Calculated properties

crystal; symmetry; theory; magnetic moment per atom [μ_B/atom]
TaLaBa2O6; P2_1/c; r²SCAN; 0.0
BaGe6; Cmcm; r²SCAN; 0.0
Au4LaNaO8; I-4; r²SCAN; 0.0
Ti6BAs2; P-62m; r²SCAN; 0.0
Be3H4F2; C2; HSE06; 0.0
CdLiPO4; Pna2_1; r²SCAN; 0.0
Ir2BaAs2; I4/mmm; GGA-PBE; 0.0
calcium carbide (CaC2); Immm; r²SCAN; 0.0
bismuth oxyfluoride (BiOF); P4/mmm; GGA-PBE; 0.0
GaAlO3; R3c; GGA-PBE; 0.0
ScMn2Ni3Sb3; Imm2; r²SCAN; 0.9
Sc4FeI4; Ibam; r²SCAN+rVV10; 0.0